[r2SCAN meta-GGA] tetragonal spinel Mn3O4, substitutional S on the O site (S_O), site fraction 1/16 (remark: not the ground state): total magnetic moment per cell = 52 Bohr magnetons, largest atomic spin magnetic moment = 4.025 Bohr magnetons
[DFT-LDA] GePt4Si3 (P21/m), substitutional Ag on the Pt site (Ag_Pt) (next to 2 Ge, 4 Pt and 4 Si), dopant: Ag, 12.5%: density of states within about 0.4 eV of the Fermi energy = 0.297 states/eV per atom
[DFT (PBE)] GeSi5N8 (I-4), neutral O interstitial, 28-atom cell, from the pure elements (remark: doubtful): defect formation energy = 1.71 eV
[AM05] MoS2, neutral S antisite on the Mo site (S_Mo) in a sheet, simulation box of 36 atoms: calculated largest spacing between adjacent energy levels near the Fermi level = 0.550 eV, calculated E_LUMO − E_HOMO = 0.550 eV
[DFT (PBEsol)] CGe2Si3 (Imm2), (100) surface, 9.0 Å thick film (remark: doubtful: the gap is so narrow that the bands may be crossed or inverted): calculated Eg^dir = 0.173 eV
[r2SCAN meta-GGA] Cd2GeO6Si (R3), substitutional Bi on the Si site (Bi_Si), site fraction 1/4: total magnetic moment per cell = 0.926 Bohr magnetons, largest atomic spin magnetic moment = 0.136 Bohr magnetons
[DFT (PBE)] C3GeSi3Sn (P3m1), neutral missing C atom (v_C) (next to 3 Si and 1 Sn), 32-atom supercell, elemental reference states (remark: doubtful): defect formation energy = 1.16 eV
[BLYP] CHf3N2 (P-3m1): density of states within about 0.4 eV of the Fermi energy = 0.273 states/eV per atom
[DFT (PBEsol)] eta-MgZn2, substitutional Au on the Mg site (Au_Mg), site fraction 1/12: density of states within about 0.4 eV of the Fermi energy = 0.256 states/eV per atom
[DFT (PBEsol)] N3TaW2 (P-62c), (10-10) surface, 13.0 Å thick film: calculated band gap Eg = 0.00 eV
[r2SCAN meta-GGA] S3TeTi4 (P-6m2): cell length a = 3.369 Å, unit-cell parameter c = 13.30 Å
[DFT (PBEsol)] Al9BaFe2 (P6/mmm): density of states within about 0.4 eV of the Fermi energy = 0.588 states/eV per atom
[DFT (PBEsol)] Hf2O12Sr4TiZr (P4/m): ΔEf = -3.42 eV per atom
[PET-MAD-S 1.6 (machine-learned potential)] As2Ga2ScTa (F222): volume per atom = 17.1 A^3/atom
[DFT-LDA] BaSrTiSnO6 (Pmm2), neutral Ti interstitial, 30-atom cell, from the pure elements (remark: doubtful): defect formation energy = 4.08 eV
[DFT (PBE)] O4RuW (Cmmm), substitutional F on the O site (F_O) (next to 2 Ru and 1 W), 1-in-16 doping, with -2% equibiaxial strain parallel to (010), a {110} plane of the underlying tetragonal lattice: density of states within about 0.4 eV of the Fermi energy = 0.433 states/eV per atom
[MACE-MPA-0 (machine-learned potential)] CoNiPd2 (R3m): volume per atom = 13.4 A^3/atom
[CHGNet 0.3.0 (machine-learned potential)] C2FeNiO6 (R-3): G_Hill = 29.48 GPa, Young's modulus E in the Hill approximation = 79.55 GPa, highest Γ-point phonon frequency of the simulation cell = 1220 cm⁻¹, excess enthalpy over a mechanical mixture of R-3c FeCO3 and R-3c NiCO3 = -7.178 meV per atom, polycrystalline Poisson's ratio ν (Hill average) = 0.349, polycrystalline longitudinal elastic wave velocity vl = 5.648 km s⁻¹
[DFT (PBE)] Sn2GeSi (R3m), neutral Si-on-Ge antisite, 28-atom cell (remark: doubtful): density of states within about 0.4 eV of the Fermi energy = 0.201 states/eV per atom
[DFT (PBEsol)] CHfMo (P31m), substitutional Si on the C site (Si_C) (site 1 of 2), site fraction 1/9: substitutional energy = 2.57 eV
[DFT (PBE)] MoN2W (P63/mmc), substitutional Ti on the W site (Ti_W), site fraction 1/8: density of states within about 0.4 eV of the Fermi energy = 0.406 states/eV per atom
[DFT (PBE)] beta-Si3N4 (P63/m), (0001) surface, 4.4 Å film: ionization energy = 5.84 eV
[DFT (PBE)] Al10MoW (P312), substitutional Sn on the Al site (Sn_Al) (site 5 of 5), site fraction 1/30 (remark: doubtful: it includes the strain energy of another functional's geometry): substitutional energy = 1.54 eV
[MACE-MPA-0 (machine-learned potential)] K2S (Fm-3m), neutral missing K atom (v_K), 24-atom supercell, K-rich conditions: defect formation energy = 1.53 eV